DFT-LDA run on Y3In3SeS5 (space group Cm) finished: hole mass (harmonic mean over directions) = 0.287 m_e
DFT (r2SCAN) run on ZrTi2N3 (space group P-3m1), P substituting for N (site 2 of 4), 1 in 24 finished: density of states within about 0.4 eV of the Fermi level = 0.382 states/eV per atom
SG4 run on Ag5Al (space group P4/mmm), neutral Ag-on-Al antisite, 24-atom cell finished: density of states within about 0.4 eV of the Fermi level = 0.296 states/eV per atom
DFT (r2SCAN) run on Sc2RuAgC (space group P4/mmm), N substituting for C, 1 in 6 finished: substitution energy = -1.8 eV
hybrid DFT (HSE06) run on Sc3P (space group Pnma), (010) surface plane, 4.1 Å film finished: calculated band gap = 0.0 eV
N12-SX run on Ba2OsH6 (space group Fm-3m), (111) surface plane, 4.6 Å film finished: calculated smallest direct gap = 1.766 eV
HSE12s run on BaPt3 (space group R-3m), (10-10) surface plane, 6.6 Å film finished: calculated band gap = 0.0 eV
MACE-MPA-0 (machine-learned potential) run on GaTaO4 (space group C2/m), (100) surface plane, 18.0 Å film finished: surface energy = 1.5 J/m²
hybrid DFT (HSE06) run on ordered Cs0.2Rb0.8F (space group C2/m), (100) surface plane, 17.4 Å film finished: calculated band gap = 5.4 eV
PBEsol+DMFT run on Zr3TiSe8 (space group R-3m), V substituting for Zr, 1 in 6 finished: largest lasting moment of a d shell in the paramagnet = 2.538 μB, largest instantaneous moment of a d shell = 2.918 μB
r2SCAN+rVV10 run on PbCdI4 (space group C2/m), sheet, 2 layers finished: ionization energy = 6.4 eV
PET-MAD-S 1.6 (machine-learned potential) run on Ta8Pt (space group Fmmm) finished: formation energy = -0.1 eV per atom